According to HSE06 ΔSCF on r2SCAN+rVV10 geometries, a C atom (bonded to H and 2 O, and to O of the surface) of intact adsorbed HCOOH on bare (10-10) facet of hexagonal wurtzite ZnO (at a coverage of 0.75/nm²) (remark: at best metastable, as a reacted form is lower) has a C 1s core-level binding energy (CLBE, from the surface's pre-adsorption vacuum level, aligned to one measured peak) of 294.07 eV.